{"compound": "K2TaNbO6 (potassium tantalum niobium oxide)", "space_group": "#25", "system": "SL with (m, n) = (2, 2)", "method": "DFT-PBE", "average nearest-neighbor distance around Ta (CN = 6) [angstrom]": 2.027}